DFT results

Formula & Case & Theory & Remark & Result \\
\hline
SiO₂(101) surface (α-cristobalite) bearing 4.9 OH/nm² as single silanols & reaction O-Mo(NMe2)3* → O-MoH(NMe2)2* + MeN=CH2 (β-hydride elimination; following O-H* + Mo(NMe2)4 → O-Mo(NMe2)3* + HNMe2; the grafted Mo is bonded to one O of the surface), surface supercell of 1.63 nm² & r²SCAN+rVV10 & not checked against measurements; a structure isn't fully relaxed & ΔE‡_overall, largest rise from any state to a subsequent one, desorption step included 2.15 eV \\
ZnCl on Co(0001) & - & rev-vdW-DF2 & - & total net Bader charge summed over the adsorbate atoms -0.01 e; ΔWF on adsorption, 0.85 nm² per adsorbate 0.94 eV; highest adsorbate normal-mode frequency (harmonic approximation) 406 cm⁻¹ \\
monoclinic HfO₂(-111) chlorinated to 2.3 Cl/nm² at terminal sites and 6.9 Cl/nm² at bridging sites & butanethiol adsorbed, supercell area of 1.31 nm² & r²SCAN+rVV10 & includes the strain of a crowded layer & shortest hydrogen–chlorine distance, from the molecule to the surface 2.56 Å; sum of the Bader net atomic charges over the adsorbed molecule 0.03 e \\
H transfer from NH₃* to Me-amd* to form HMe-amd* and NH₂* on Ni(111) & HMe-amd: N,N'-dimethylacetamidine, Me-amd: N,N'-dimethylacetamidinate & harmonic transition-state theory on r²SCAN+rVV10//rev-vdW-DF2 & the same calculation in rev-vdW-DF2 missed its lab check on barriers & log10 of the forward rate constant in s⁻¹ at 200 °C, per site at unit coverages 1.7; log10 of the forward rate constant in s⁻¹ at 300 °C, per site at unit coverages 3.3; log10 of the forward rate constant in s⁻¹ at 400 °C, per site at unit coverages 4.3; common logarithm of the rate constant of the back reaction in s⁻¹ per site, at 300 °C and unit coverages 9.0 \\